PBEsol on HSE06 geometries run on monoclinic HfO2 in P21/c, Nb on Hf's site next to a vacancy of O, charge -2, spin 1/2, on the O site with 4 Hf at a mean 2.20 Å, about C1 symmetry, nucleus: O with 2 Hf at 2.01 to 2.02 Å and 1 Nb at 2.08 Å, 2.08 Å from the atom with the most spin (remark: the sign means little, as η is near 1) finished: quadrupole coupling eQVzz/h of ¹⁷O = -0.97 MHz
r²SCAN molecular dynamics run on trimethylsilylated amorphous SiO₂ (2.1 OSiMe3 and 2.1 OH per nm²), recoil ejection of OH from the surface, center-of-mass impulse on OH along the outward normal, with its O atom 4.09 Å below the highest atom and 1 O-Si bond to the substrate, cell area 1.45 nm², T = 0 K (remark: not checked against measurements; a learned potential made the glass) finished: outward kinetic energy left to the OH once it has escaped (estimated after a recoil of 8.788 eV) = 0.51 eV